Computed values

| Formula | Space group | System | Method | Result |
|---|---|---|---|---|
| HfZrTi<sub>2</sub>Si<sub>4</sub> | Pm, monoclinic | +3.6% biaxial strain in the (001) plane, other dimensions held | DFT-PBEsol | density of states within about 0.2 eV of the Fermi level 0.308 states/eV per atom; energy relative to the unstrained cell 43.10 meV/atom; mean in-plane stress, positive in tension 11.30 GPa |
| Hf<sub>4</sub>NbN<sub>5</sub> | R-3m, rhombohedral | - | DFT-PBE | volume 11.6 Å³/atom |